Simulation summary

SrRu2O6 (P63/mcm), (10-10) surface, ending in half a plane of SrO2 over Ru
functional: r2SCAN
surface energy: 1.18 J m⁻²

sinoite (disilicon dinitride oxide), vanadium dopant on a Si site, growth conditions giving the lowest defect formation energy
functional: r2SCAN with HSE06 band edges
energy of formation for net charge +1 with the electron chemical potential at the VBM: -0.10 eV
energy of formation for net charge 0 with the electron chemical potential at the VBM: 1.97 eV
energy of formation for net charge -1 with the electron chemical potential at the VBM: 5.60 eV
energy of formation for net charge -2 with the electron chemical potential at the VBM: 12.03 eV
energy of formation for net charge -3 with the electron chemical potential at the VBM: 19.11 eV

GeS2 (P42/nmc), Al on Ge's site
functional: HSE06
remark: further charges may be stable
(0/1-) level relative to the valence band maximum: 0.54 eV
(0/1-) level's depth below the conduction band minimum: 1.72 eV

anti-Ruddlesden-Popper Ba4Sb2O, O vacancy
functional: HSE06
remark: further charges may be stable; The perfect crystal gains by a distortion that a defect or a carrier set off in another calculation, so it is probably unstable at 0 K, and these numbers are for the undistorted form
(2+/1+) level relative to the valence band maximum: 0.26 eV
(2+/1+) level's depth below the conduction band minimum: 0.89 eV

Ca3ZnO4 (P4/mmm), (111) surface, ending in CaO over ZnO, from the bulk band edges
functional: r2SCAN
ionization energy: 4.20 eV

rutile zinc(II) fluoride (#136), interstitial F
functional: HSE06
(0/1-) level relative to the valence band maximum: 1.75 eV
(0/1-) level's depth below the conduction band minimum: 4.40 eV

corundum aluminum(III) oxide, Pt_i migration, charge state +2, unpaired electrons: 2
functional: r2SCAN
remark: If the spin changes on the way, to 0 unpaired electrons, the barrier in r2SCAN could be as low as 1.50 eV; If the spin changes on the way, to 0 unpaired electrons, the barrier in HSE06 could be as low as 1.47 eV; this method missed its lab check
migration barrier in all three dimensions: 2.58 eV

β-gallium sesquioxide, N_i migration, charge state +1, unpaired electrons: 2
functional: RPA+ on HSE06's orbitals
remark: If the spin changes on the way, to 0 unpaired electrons, the barrier in r2SCAN could be as low as 1.16 eV, or lower if opposite spins part; If the spin changes on the way, to 0 unpaired electrons, the barrier in HSE06 could be as low as 1.17 eV, or lower if opposite spins part; In r2SCAN, in the smaller cell, this record's own spin lies at only 1.11 eV at the highest saddle of the path with 0 unpaired electrons; this method missed its lab check
Em along [0 1 0]: 1.77 eV

BaSbO2Cl (Cmcm), (110) surface, ending in Ba over Cl, from the bulk band edges
functional: r2SCAN
ionization energy: 3.89 eV

molybdenum sulfoselenide (MoSeS) (#187), interstitial S, growth conditions giving the lowest defect formation energy
functional: r2SCAN+rVV10 with HSE06 band edges
remark: further charges may be stable
defect formation enthalpy with the Fermi energy at midgap: 3.43 eV

Pb6CdTeO10(110) slab (#20), top layer Pb, then half a layer of Pb2O2 and O
functional: r2SCAN
change in distance of the outermost Pb atoms from the slab midplane on relaxation: -0.27 Å

Y4Ti3GeO14 (#166), Ti vacancy, growth conditions giving the lowest defect formation energy
functional: r2SCAN with HSE06 band edges
energy of formation for net charge +3 with the electron chemical potential at the VBM: 1.83 eV
energy of formation for net charge +1 with the electron chemical potential at the VBM: 4.44 eV
energy of formation for net charge 0 with the electron chemical potential at the VBM: 6.12 eV
energy of formation for net charge -1 with the electron chemical potential at the VBM: 7.88 eV
energy of formation for net charge -2 with the electron chemical potential at the VBM: 9.97 eV
energy of formation for net charge -4 with the electron chemical potential at the VBM: 13.04 eV

Ca5MgTe6 (#12), Ca on the Mg site, growth conditions giving the lowest defect formation energy
functional: r2SCAN+rVV10 with HSE06 band edges
remark: Its formation energy is below zero at every Fermi level, so either the crystal takes up this defect in bulk, or a competing phase that would limit it isn't listed
defect formation enthalpy with the Fermi energy at midgap: -0.20 eV

Ba6Pd2Ag(0001) slab (#162), top layer Ag, then 3 Ba and, on the other side, top layer 3 Ba, then 2 Pd
functional: r2SCAN
γ_avg: 0.35 J m⁻²
mean direction-averaged surface stress (tensile positive): 0.0 N/m

silicon(IV) selenide (SiSe2) (#14), Br dopant on a Se site, Wyckoff site 4e at 0.49, 0.19, 0.73, growth conditions giving the lowest defect formation energy
functional: r2SCAN+rVV10 with HSE06 band edges
energy of formation for net charge +1 with the electron chemical potential at the VBM: -0.29 eV
energy of formation for net charge 0 with the electron chemical potential at the VBM: 1.66 eV
energy of formation for net charge -1 with the electron chemical potential at the VBM: 3.76 eV
energy of formation for net charge -2 with the electron chemical potential at the VBM: 7.05 eV
energy of formation for net charge -3 with the electron chemical potential at the VBM: 10.66 eV

SrCu2GeS4(10-10) slab (#154), top layer S, then Cu, from the bulk band edges
functional: HSE06
ionization energy: 5.46 eV

ordered Hf0.5Zr0.5O2 (#7), complex of an Al dopant on a Hf site and a La dopant on a Hf site, atomically ordered alloy
functional: HSE06
association energy for Al_Hf′ + La_Hf′ ⇌ (Al_Hf–La_Hf)′′ (positive = bound): 0.18 eV

(Gd0.125Y0.875)2Ti2O7 (#227), random mixed crystal
functional: r2SCAN
average sphere-integrated spin moment magnitude per Gd atom: 6.83 μ_B

antiperovskite Mn3PdN(111) slab (#221), top layer N, then Mn3Pd
functional: r2SCAN
vacuum work function: 5.07 eV

CuAu-I ordered InGaAs2 (P-4m2), Zn on Ga's site, an ordered alloy
functional: HSE06
spin magnetic moment in the -1 charge state: 0 μ_B

BaNi2Ge2 (I4/mmm), (101) surface, ending in half a plane of Ba over Ni
functional: r2SCAN
surface energy: 0.98 J m⁻²

alpha-diarsenic tritelluride(100) slab, top layer Te, then As, from the bulk band edges
functional: HSE06
ionization energy: 4.95 eV

V10Si6C(0001) slab (#162), top layer half a layer of V, then V3Si3
functional: r2SCAN
mean of the two principal surface stresses (tension positive): 2.3 N/m

La2ZnPdO6 (P21/c), Li on Zn's site
functional: r2SCAN with HSE06 band edges
remark: further charges may be stable
number of unpaired spins in charge state 0: 1
number of unpaired spins in charge state -1: 0.00